First-principles data

r2SCAN run on rutile IrO2 finished: shear modulus = 108.5 GPa, Young's modulus = 290 GPa
r2SCAN run on EuMn2As2 in P-3m1 finished: shear modulus = 41 GPa, Young's modulus = 99 GPa
r2SCAN+rVV10 run on TlAuS in Pmma finished: shear modulus = 5 GPa, Young's modulus = 16 GPa
r2SCAN+rVV10 run on Nd2O2(CN2) in P-3m1 finished: shear modulus = 16 GPa, Young's modulus = 47 GPa
r2SCAN run on NbVSi in Pnma finished: shear modulus = 124 GPa, Young's modulus = 311 GPa
r2SCAN+rVV10 run on SrZr(BO3)2 in R-3 finished: shear modulus = 49 GPa, Young's modulus = 129 GPa
r2SCAN run on YPt2In in R-3m, spin-restricted finished: shear modulus = 37 GPa, Young's modulus = 98 GPa
r2SCAN run on LiCoBe4 in F-43m, no spin finished: shear modulus = 62 GPa, Young's modulus = 158 GPa
r2SCAN run on BaTa2Se4 in Pmm2, spin-restricted finished: shear modulus = 34 GPa, Young's modulus = 87 GPa
r2SCAN+rVV10 run on PbGeO3 in R-3 finished: shear modulus = 32.5 GPa, Young's modulus = 79.3 GPa
r2SCAN run on Hf2Nb2N3 in R-3m finished: shear modulus = 91.3 GPa, Young's modulus = 244 GPa
r2SCAN run on TiTe in P63/mmc finished: shear modulus = 45 GPa, Young's modulus = 107 GPa